HLE17 run on Be2ZnSe3 in #9, point defect Sb_{Se} (site 1 of 3), 1 in 18 finished: net magnetic moment of the simulation cell (spin only) = 0.996 Bohr magnetons, highest spin moment of any atom = 0.286 Bohr magnetons
PBEsol run on Sr2CoTaO6 in #225, point defect Ir_{Co}, 1 in 4 finished: net magnetic moment of the simulation cell (spin only) = 12 Bohr magnetons, highest spin moment of any atom = 2.861 Bohr magnetons
PBEsol run on Cu2FeSiSe4 in #42, point defect V_{Si} (q = 0), 32-atom cell (remark: doubtful: the moment doesn't fit the electron count, so bands are partly filled on this k-mesh) finished: net magnetic moment of the simulation cell (spin only) = 0.634 Bohr magnetons, highest spin moment of any atom = 3.095 Bohr magnetons
PBEsol run on rhombohedral LiNbO3 in #161, point defect Pb_{Nb}, 1 in 8 finished: net magnetic moment of the simulation cell (spin only) = 1 Bohr magnetons, highest spin moment of any atom = 0.127 Bohr magnetons
r2SCAN run on InGaAl2N4 in #112, point defect V_{Ga} (q = 0), 32-atom cell finished: net magnetic moment of the simulation cell (spin only) = 1 Bohr magnetons, highest spin moment of any atom = 0.206 Bohr magnetons
rVV10 run on CrF5 in #15, point defect V_{F} (q = 0) (site 3 of 3), 36-atom cell finished: net magnetic moment of the simulation cell (spin only) = 7 Bohr magnetons, highest spin moment of any atom = 1.388 Bohr magnetons
PBEsol run on Ba2ScSbO6 in #225, point defect Ge_{Sb}, 1 in 4 (remark: doubtful) finished: net magnetic moment of the simulation cell (spin only) = 0.300 Bohr magnetons, highest spin moment of any atom = 0.022 Bohr magnetons
MS1 run on ordered MgS0.25Te0.75 in #25, point defect V_{Mg} (q = 0) (next to 4 Te), 32-atom cell finished: net magnetic moment of the simulation cell (spin only) = 2 Bohr magnetons, highest spin moment of any atom = 0.235 Bohr magnetons
r2SCAN+D3(BJ)-ATM run on CuMoO4-III, point defect Al_{Cu}, 1 in 4 (remark: not the ground state) finished: net magnetic moment of the simulation cell (spin only) = 2 Bohr magnetons, highest spin moment of any atom = 0.557 Bohr magnetons
HLE17 run on ZrSHCl in #160, point defect V_{Zr} (q = 0), 28-atom cell finished: net magnetic moment of the simulation cell (spin only) = 2 Bohr magnetons, highest spin moment of any atom = 0.251 Bohr magnetons
r2SCAN run on Ag2FeSnS4 in #42, point defect Al_{Sn}, 1 in 4 (remark: doubtful) finished: net magnetic moment of the simulation cell (spin only) = 0.091 Bohr magnetons, highest spin moment of any atom = 3.447 Bohr magnetons
PBEsol run on SrAl2P2 in #194, point defect V_{P} (q = 0), 40-atom cell (remark: doubtful: the moment doesn't fit the electron count, so bands are partly filled on this k-mesh) finished: net magnetic moment of the simulation cell (spin only) = 0.556 Bohr magnetons, highest spin moment of any atom = 0.023 Bohr magnetons
LDA run on YBiO2I2, point defect Te_{I} (next to 1 Bi, 4 I, 4 O and 4 Y) in a sheet, 1 in 8 (remark: doubtful) finished: net magnetic moment of the simulation cell (spin only) = 0.333 Bohr magnetons, highest spin moment of any atom = 0.118 Bohr magnetons
LAK run on Cs2BaThS4 in #10, point defect As_{S} (next to 1 Th), 25% As (remark: doubtful) finished: net magnetic moment of the simulation cell (spin only) = 1 Bohr magnetons, highest spin moment of any atom = 0.357 Bohr magnetons
PBEsol+SOC run on ZrSiO4 in #141, vanadium atom occupying a zirconium lattice site, 1 in 8 finished: net magnetic moment of the simulation cell (spin only) = 0.999 Bohr magnetons, highest spin moment of any atom = 0.993 Bohr magnetons, magnitude of the largest atomic orbital magnetic moment = 0.033 Bohr magnetons
r2SCAN run on CdSe in Fm-3m, Cr substituting for Cd, 1 in 27 (remark: doubtful: the moment doesn't fit the electron count, so bands are partly filled on this k-mesh) finished: net magnetic moment of the simulation cell (spin only) = 3.028 Bohr magnetons, highest spin moment of any atom = 3.179 Bohr magnetons